cubic BaZrO3 [Pm-3m] (+1.5% shear strain between [110] and [001]) was studied in DFT-r2SCAN, where its static dielectric constant equals 54.4. Measurements on unstrained BaZrO3 (Pm-3m) find a static permittivity of 43 (ceramic, at 1 MHz). rhombohedral LaNa2CsCl6 [R3, No. 146] was studied in DFT-PBEsol, where its static dielectric constant equals 6.5. Within DFT-PBEsol, Sr5Se3STe [Cm] is found to have a static dielectric constant of 12.4. orthorhombic ordered Mg0.2Zn0.8Se0.2Te0.8 [Imm2, No. 44] (+2.4% [001] uniaxial strain) was studied in DFT-r2SCAN, where its static dielectric constant equals 9.9. Within DFT-r2SCAN, CdZn3SSe3 [P3m1] is found to have a static dielectric constant of 9.5. Within DFT-r2SCAN, cubic lutetium orthoniobate [F-43m, No. 216] is found to have a static dielectric constant of 3.8. When LuNbO4 (C2/c) is measured, the static permittivity is 17.4 (ceramic, microwave frequency (GHz)). Within DFT-PBEsol, orthorhombic silver tetrathiophosphate [Pmn21, No. 31] (under biaxial strain of +0.5% in the (100) plane) (remark: doubtful) is found to have a static dielectric constant of 10.1. tetragonal InAgGeO4 [I-4, No. 82] was studied in DFT-PBEsol (remark: doubtful), where its static dielectric constant equals 9.6.